DFT results

## rock-salt magnesium monoxide, O_i center, spin state with total moment 1 μB for defect charge +1 and 0 μB for defect charge 0
HSE06 results
remark: such energies were too low in their lab check
vertical emission energy for recombination of a conduction band electron with the defect in charge state +1: 4.54 eV
E_abs for hole photoemission to the valence band from q = +1 (vertical): 2.00 eV

## N_O near the a-Al2O3/a-InGa3Zn2O8 interface, at a depth of 0.2 Å in amorphous InGa3Zn2O8 from interface 1
HISS results
remark: one site in one model; the glass itself may hold the carrier; includes a wider rearrangement of the stack; the same calculation in HSE06 missed its lab check
E_t − E_v (+2/0), a-InGa3Zn2O8: 2.84 eV

## HfB2 (space group P6/mmm), C trapped at a vacancy of Hf, C next to 3 B, host B displaced off the lattice sites
RPBE on rescaled r2SCAN geometries results
remark: not checked against measurements
E_b of interstitial C to the vacancy (no ZPE, E_b > 0 for attraction): 1.09 eV
C–vacancy binding energy (relative to interstitial C, positive for attraction, with r2SCAN ZPE correction): 1.14 eV

## monoclinic gallium sesquioxide, (Li_Ga–Li_Ga) defect complex, charge -1, spin 1/2, on the Ga site with 4 O at a mean 1.84 Å and the Ga site with 4 O at a mean 1.84 Å, about C2 symmetry, nucleus: Ga with 6 O at 1.92 to 2.11 Å, 4.46 Å from the atom with the most spin, mean of 2 alike
DD-PBE0 on HSE06 geometries results
remark: the isotropic part lacks core polarization
gallium-69 contact hyperfine constant: -1.93 MHz
axial hyperfine coupling constant b of ⁶⁹Ga (with A∥ = a + 2b): 0.15 MHz

## amorphous In-Ga-Zn oxide (In:Ga:Zn = 1:4:1), Ga atom (bonded to 4 O; 3.38 Å from the defect) at an O vacancy with one H 2.5 Å away (charge +1; as H on metal; the missing O was bonded to 3 Ga; the metals nearest to the vacant site are Ga at 1.8 Å, Ga at 2.2 Å, Ga at 2.3 Å, Zn at 2.8 Å and Ga at 3.1 Å)
r2SCAN results
remark: such values missed their lab check; a learned potential made the glass
nuclear quadrupole coupling constant C_Q of ⁷¹Ga: -13.5 MHz
η (EFG): 0.49

## molybdenum at the coincidence-lattice interface between Ru(0001) and the N-terminated (000-1) face of wurtzite-structure AlN, areal solute density 1/0.76 nm⁻², commensurate 4:3 surface cells, θ = 30°, ε(AlN) = 0.5%, 0.5%
PBEsol results
remark: the same calculation in r2SCAN missed its lab check; an idealized interface, with no sites tried inside the AlN
Rice-Wang change in work of separation per solute atom, solute on the Ru fracture surface (negative if embrittling): 0.44 eV

## cobalt monoaluminide (CoAl) (space group Pm-3m), (110)[001] shear test under a steady hydrostatic tensile preload of 2 GPa, otherwise free to deform, stress and strain zeroed after preloading
PBEsol results
τ_true at shear strain γ = 1.4%: 2.06 GPa
τ_true at shear strain γ = 3.5%: 5.09 GPa
τ_true at shear strain γ = 7%: 9.82 GPa
τ_true at shear strain γ = 10.5%: 14.0 GPa
τ_true at shear strain γ = 14%: 17.2 GPa
τ_true at shear strain γ = 17.5%: 19.6 GPa

## HF2⁻ attack on Zn(OH)(H2O)2–OIn(OH)2(H2O) with Zn–O bond rupture in water (molecular model of indium, gallium, zinc or tin oxides such as IGZO or ITO), with 3 extra explicit water molecules and 1 M etchant, route where the new group first attaches to the metal
PBE0-D3(BJ)/SMD//B3LYP-D4 results
remark: this method missed its lab check; the change with temperature is unreliable; the metal has fewer neighbors than in many solids, so may react far more easily than its film; the metal may hold too few waters; ωB97M-V's barriers on metals are below measured ones; forms with a further bridge, which can be much lower, were left out
log10 of the reaction rate per bond in 1/s from the Eyring equation at 80 °C with 1 M etchant: 7.6